r2SCAN predicts that Hg2CdZnS4 (I-42m, tetragonal) has a mean Bader basin volume (Hg) of 25.0 Å³, a mean Bader basin volume (Cd) of 20.6 Å³, a mean Bader basin volume (Zn) of 13.5 Å³ and a mean Bader basin volume (S) of 27.1 Å³.
r2SCAN gives CaRuRhGe2 (I-4m2, tetragonal) a field gradient Vzz (Ca) of -2.81 ×10²¹ V/m², a field gradient's asymmetry (Ca) of 0.00, a quadrupole coupling size (Ca) of 2.77 MHz, a highest NQR line (Ca) of 0.594 MHz, a field gradient Vzz (Ru) of 2.12 ×10²¹ V/m² and a field gradient's asymmetry (Ru) of 0.00.
r2SCAN gives AgSnP14 (Pnma, orthorhombic) a mean Bader basin volume (Ag) of 22.4 Å³, a mean Bader basin volume (Sn) of 28.6 Å³ and a mean Bader basin volume (P) of 21.4 Å³.
r2SCAN predicts that Sr6Pd3Zn (P21/m) has a resistivity times mean free path along worst axis of 65.4 ×10⁻¹⁶ Ω m².
r2SCAN predicts that D03 PrMg3 has an elastic constant (C11) of 64.1 GPa, an elastic constant (C12) of 28.1 GPa and an elastic constant (C44) of 41.6 GPa.
r2SCAN+rVV10 predicts that BaAl4Se7 (Pc) has an electron effective mass of 0.45 electron masses.
r2SCAN gives BaTe4O9 (C2/c, monoclinic) a gap slope with pressure of -38.7 meV/GPa, a calculated gap slope with log volume of 1.25 eV, a calculated least direct gap slope with log volume of 0.91 eV and a hydrostatic bulk modulus of 32.2 GPa.
r2SCAN predicts that YIn2Sn (P4/mmm, tetragonal) has an interband ε2 (3 eV) of 10 and an interband ε2 (5 eV) of 6.4.
r2SCAN gives TiAuZnAl (Pmmm, orthorhombic) a mean Bader charge (Ti) of 1.26 e, a mean Bader charge (Au) of -1.83 e, a mean Bader charge (Zn) of -0.22 e and a mean Bader charge (Al) of 0.79 e.
r2SCAN predicts that Y3Fe (Pnma, orthorhombic) has a plasma frequency of 1.16 eV, a rms Fermi velocity of 1.25 ×10⁵ m/s, a resistivity times mean free path of 49.9 ×10⁻¹⁶ Ω m², a lowest plasma frequency of 1.08 eV, a highest plasma frequency of 1.26 eV and a resistivity times mean free path along best axis of 41.3 ×10⁻¹⁶ Ω m².
r2SCAN predicts that LiIr3O8 (P21/c, monoclinic) has a calculated band gap with spin-orbit coupling of 0.00 eV.
r2SCAN gives Mg16PtAl12 (Cm, monoclinic) an elastic constant (C46) of -1.8 GPa.